Computed values

Calculations on Sn3InGe11C3 in P1 (middle pair) with PET-OMAD-S (machine-learned potential) (remark: doubtful: the cells may differ in a second way, such as a distortion that only some of them made, so their differences needn't come from the stated change) yield an E_int of the pair (< 0 for attraction) of -0.768 eV.
Calculations on Ga7HgP4As4 in P1 (far pair) with DFT-HSE06 (remark: doubtful: it includes the strain energy of another functional's geometry) yield an E_int of the pair (< 0 for attraction) of -1.594 eV.